[HSE06-D3(BJ)//r²SCAN+rVV10] (101)-oriented α-cristobalite SiO2 with 4.9 single surface silanol groups per square nanometer, etch step (*O)3SiF + HF(g) + MeOH(g) → (*O)2SiF2 + *OH + CH3OH(g) (HF breaking the Si-O back bond, with MeOH as the proton's relay), 1.63 nm² slab model (remark: r2SCAN+rVV10 missed its lab check on barriers): activation barrier (from the adsorbed state) = 1.68 eV, transition-state energy (relative to the separated reactants) = 0.24 eV, reverse barrier (from the adsorbed products) = 0.61 eV
[transition-state theory on HSE06-D3(BJ)//r²SCAN+rVV10] amorphous Si3N4 surface with 4.3 NH2 nm⁻² and 4.3 NH nm⁻², dichlorobis(cyclopentadienyl)hafnium adsorbed on a full inhibitor layer of acetylacetone (enol) (bound by Hacac + NH2* → C5H7O2* + NH3; 3.4 per nm²), less one molecule per cell,, slab cell with a surface area of 1.16 nm² (remark: not checked against measurements; one patch of a glass that a learned potential made; the slab has a lower form; with estimated vibrations): Arrhenius activation energy of molecular desorption (250 °C) = 0.89 eV, log10 of the rate constant of molecular desorption in s⁻¹ (150 °C) = 7.1, log10 of the rate constant of molecular desorption in s⁻¹ (250 °C) = 9.1, log10 of the rate constant of molecular desorption in s⁻¹ (350 °C) = 10.5